Calculated properties

We ran PBEsol on rhombohedral Zr4CN3 [R-3m, No. 166] and found that its electronic density of states near the Fermi level (within about 0.2 eV) is 0.299 states/eV per atom. We ran PBE on NiPSe3 [C2/m] (on the lattice of NiPS3) and found that its electronic density of states near the Fermi level (within about 0.2 eV) is 0.173 states/eV per atom and its maximum site-projected spin moment is 0.911 μ_B. When orthorhombic Sr4Al2PN [Amm2, No. 38] is calculated with LDA, the electronic density of states near the Fermi level (within about 0.2 eV) is 0.438 states/eV per atom. We ran PBE on tetragonal Ba2PbSnO6 [P4/mmm, No. 123] ((001) biaxial strain, ε∥ = +1%, ε⊥ = 0) (remark: doubtful) and found that its electronic density of states near the Fermi level (within about 0.2 eV) is 0.066 states/eV per atom. We ran LDA on orthorhombic TaVWC3 [Imm2, No. 44] and found that its electronic density of states near the Fermi level (within about 0.2 eV) is 0.516 states/eV per atom. We ran PBEsol on tetragonal Cr3SiP [P-42_1m, No. 113] and found that its electronic density of states near the Fermi level (within about 0.2 eV) is 0.629 states/eV per atom, its spin polarization near the Fermi level is 46.27 % and its maximum site-projected spin moment is 1.313 μ_B. We ran AM05 on ZrTi4N5 [R-3m] and found that its electronic density of states near the Fermi level (within about 0.2 eV) is 0.407 states/eV per atom. We ran WC on Ni3Cu [Pmmm] and found that its electronic density of states near the Fermi level (within about 0.2 eV) is 1.457 states/eV per atom, its mean carrier speed at the Fermi energy is 1.933 10⁵ m/s, its spin polarization near the Fermi level is -72.04 % and its maximum site-projected spin moment is 0.572 μ_B. When hexagonal WN [P6_3mc, No. 186] is calculated with PBE+SOC, the electronic density of states near the Fermi level (within about 0.2 eV) is 0.690 states/eV per atom and the mean carrier speed at the Fermi energy is 3.645 10⁵ m/s. When hexagonal ZrReSe4 [P-6m2, No. 187] is calculated with PBE+D3(BJ), the electronic density of states near the Fermi level (within about 0.2 eV) is 0.612 states/eV per atom. We ran PBE on GePb2C3 [P3m1] and found that its electronic density of states near the Fermi level (within about 0.2 eV) is 0.230 states/eV per atom. We ran PBE on tetragonal Sr2RuNbO6 [P4/mmm, No. 123] (+2% strain applied along the [001] axis) and found that its electronic density of states near the Fermi level (within about 0.2 eV) is 0.290 states/eV per atom, its spin polarization near the Fermi level is -19.82 % and its maximum site-projected spin moment is 0.535 μ_B.